{"compound": "ferroelectric o-phase (Pca21) ZrO2 (001) layer between two grounded Pt (111) contacts", "system": "8 cation layers thick, fcc Pt strained to match the film, abrupt interfaces, single domain, polarization referenced to cubic fluorite", "method": "TASK on r²SCAN+rVV10 geometries", "remark": "the same calculation in HSE06 missed its lab check; the electrode is strained by up to 5.3%; an electrode reconstructed", "hole barrier Φh at the interface with positive bound polarization charge [eV]": 1.74}